Calculated properties

Ga2Al3As5 (space group Cm), neutral arsenic vacancy (V_As) (site 3 of 5), calculated in a cell of 30 atoms by r2SCAN => cell spin magnetic moment 1 μB, largest local spin magnetic moment μ_spin 0.144 μB
TaRu3Al2 (space group P4/mmm), (110) surface, 6.5 Å thin film by r2SCAN => ⟨d_NN⟩ 2.587 angstrom, film thickness (nucleus to nucleus) 4.383 angstrom, minimum atomic pair distance r_min 2.528 angstrom
Rb3KZn2Sn2 (space group Pm) by PBEsol => average electron effective mass 0.53 mₑ
Pb2FeTaO6 (space group I4/m), (100) surface, 5.6 Å thin film by rMS-RPBEl (remark: not the ground state) => ionization energy 3.93 eV
MgCd2ZnO4 (space group C2/m) by PBEsol => K_0 156 GPa
In3PSb2 (space group Cm), (010) surface, 20.1 Å thin film by HSE06 (remark: doubtful: it includes the strain energy of another functional's geometry) => E_surf 0.44 J/m^2
Pb8Se3Te4S (space group Pm) by r2SCAN => average electron effective mass 0.19 mₑ
Hf3Ir2RhAl3 (space group P-62m) by MS-PBEl (remark: doubtful: it includes the strain energy of another functional's geometry) => ΔH_f -0.95 eV atom⁻¹